Calculated properties

DFT (LDA) gives a (101̄0) slab of CoAlF₆ in R3̄, no. 148 (4.3 Å thick) (remark: doubtful: the cells may differ in a second way, such as a distortion that only some of them made, so their differences needn't come from the stated change) a theoretical band gap of 0.00 eV. DFT (LDA) predicts that a (010) slab of ScTi₂N₂ in Immm, no. 71 (6.2 Å thick) has a theoretical band gap of 0.00 eV.